Calculated properties

[HSE06 (relaxed in HSE06)] interstitial O in amorphous InGaZnO4 of low density (5.24 g/cm³), at a site where it rests at charge 0 as a peroxide ion, with O bonded to Ga at 1.93 Å, In at 2.14 Å, and O bonded to In at 2.24 Å, Zn at 2.31 Å, In at 2.31 Å (remark: a learned potential made the glass; not checked against measurements, and a related check on crystals missed; one site in one model): (1-/0) defect level below the bottom of the conduction band = 0.54 eV, (2-/1-) defect level below the bottom of the conduction band = 1.06 eV, (2-/0) defect level above the top of the valence band = 1.69 eV, (1-/0) defect level above the top of the valence band = 1.95 eV, (2-/1-) defect level above the top of the valence band = 1.42 eV